| Compound | Symmetry | System | Theory | Remark | Ionization energy [eV] | lab value |
|---|---|---|---|---|---|---|
| (11-20)-oriented ordered In0.2Ga0.8P surface | R3m | 3.9 Å thin film | DFT (r2SCAN) | - | 5.8 | - |
| KLaS2 | R-3m | (11-20) surface, 6.4 Å film | hybrid DFT (HSE06) | - | 4.7 | - |
| (010)-oriented ordered Mg0.5Cd0.5Se surface | Cm | 4.3 Å thin film | DFT-PBEsol | - | 6.1 | - |
| (11-20)-oriented FrKCl2 surface | R-3m | 4.7 Å thin film | PBEsol+SOC | - | 5.9 | - |
| (11-20)-oriented CoPbO6At surface | P312 | 5.2 Å thin film | hybrid DFT (HSE06) | - | 6.5 | - |
| (010)-oriented ScNbO4 surface | C2/c | 15.7 Å thin film | r²SCAN+D3(BJ)-ATM | doubtful: the cells may differ in a second way, such as a distortion that only some of them made, so their differences needn't come from the stated change | 7.2 | - |
| Bi3SbS2Te4 | Pm | isolated sheet, 2 monolayers | rVV10 | doubtful | 5.0 | - |
| (001)-oriented Ca2NF surface | Fd-3m | 7.4 Å thin film | N12 | - | 2.6 | - |
| MoSSe | Pmmn | isolated sheet, 1L | r²SCAN+D3(BJ) | - | 5.8 | - |
| SiC | R3m | isolated sheet, 2 monolayers | TASK | doubtful | 4.9 | SiC (cubic, F-43m): ionisation energy 7 eV (photoemission threshold) |
| BaMgAsH | P3m1 | (11-20) surface, 9.0 Å film | HISS | - | 4.7 | - |
| (101)-oriented scheelite-type ScVO4 surface | - | 4.4 Å thin film | HISS | - | 9.1 | - |
| (010)-oriented BaPdCl4 surface | Pbcn | 12.4 Å thin film | DFT-PBEsol | - | 5.6 | - |
| (010)-oriented Mg2SiO4 surface | Fddd | 4.7 Å thin film | hybrid DFT (HSE06) | - | 8.4 | - |
| (110)-oriented CsCl-type CsH surface | Pm-3m | 15.8 Å thin film | DFT-PBEsol | - | 2.8 | - |
| (100)-oriented RuPS surface | P21/c | 10.7 Å thin film | DFT (LDA) | - | 5.4 | - |